crystal & symmetry & system & theory & result & lab value \\
\hline
La2Pd2Au3 & C2/m & (001) surface, 13.4 Å film & PBEsol & E_vac − E_F 4.47 eV & - \\
orthorhombic Ag2SnSe3 & Cmc2_1 & (010) surface plane, thickness t = 11.0 Å & HSE06 & theoretical energy gap 1.38 eV & bulk Ag2SnSe3 (phase not stated): band gap 0.81 eV (293 K, photoelectric measurements) \\